Crystal & Symmetry & System & Method & Result \\
\hline
Ti$_{4}$C$_{3}$O & R$\bar{3}$m & - & DFT (r2SCAN) & spread of the SC gap Δ(k) over the FS (r2SCAN, incl. any SOC correction) 55 %; clean-limit London penetration depth (r2SCAN, with any spin-orbit correction) 66 nm; ξ$_{0}$ (clean limit, r2SCAN + any SOC correction) 50 nm; λ⟨ω²⟩ (r2SCAN, with any SOC correction) 1236 meV²; logarithmic average phonon frequency ω$_{log}$ in r2SCAN, including any spin-orbit correction 36.2 meV \\
potassium titanium oxide (K$_{2}$TiO$_{3}$) & Cmcm & - & phonons at Γ and the response to a field (r²SCAN+U) & AMSET input static dielectric constant ε$_{0}$ 13.7; effective polar phonon energy 40 meV \\
orthorhombic GdAlO$_{3}$ & - & temperature: 300, grain: 20 & Boltzmann equation in r²SCAN & average relative linewidth ⟨Γ/ω⟩ at 300 K from the r2SCAN phonon Boltzmann equation 1.77 %; proportion of κ$_{L}$ due to wave-like phonon tunnelling at 300 K (Boltzmann equation, r2SCAN) 6.56 % \\
Sc$_{6}$FeCu$_{5}$ intermetallic & Immm & gap: HSE06, wavelength: 193, period: 100, width: 30, height: 150 & r²SCAN, with independent particles & film refractive index at 193 nm 1.54; 193 nm k value of the film 2.19 \\
ruthenium molybdenum selenide (RuMo$_{2}$Se$_{4}$) & P$\bar{1}$ & temperature: 780, grain: 50 & Boltzmann equation in r²SCAN+rVV10 & r2SCAN BTE lattice thermal conductivity at 780 K, averaged over x, y and z 3.76 W m-1 K-1; worst-direction phonon thermal conductivity k$_{ph}$ at 780 K (Boltzmann transport, r2SCAN) 3.34 W m-1 K-1; anisotropy factor κ$_{lat}$(max)/κ$_{lat}$(min) at T = 780 K from the BTE with the r2SCAN meta-GGA 1.24; average relative linewidth ⟨Γ/ω⟩ at 780 K from the r2SCAN phonon Boltzmann equation 1.39 %; proportion of κ$_{L}$ due to wave-like phonon tunnelling at 780 K (Boltzmann equation, r2SCAN) 2.99 %; isotropically averaged lattice contribution to the thermal conductivity at 780 K for a crystallite size of 50 nm (Boltzmann equation, r2SCAN functional) 1.85 W m-1 K-1 \\
ordered CdTe$_{0.5}$S$_{0.5}$ & P3m1 & - & r²SCAN+rVV10 & shear modulus 14 GPa; elastic modulus 38 GPa \\
CuGaTeS(010) surface & Cc & - & DFT (r2SCAN) & surface energy 0.39 J m-2 \\
lanthanum iridium germanide (LaIr$_{3}$Ge$_{2}$) & P6/mmm & - & DFT (r2SCAN) & calculated E$_{gap}$ 0.00 eV \\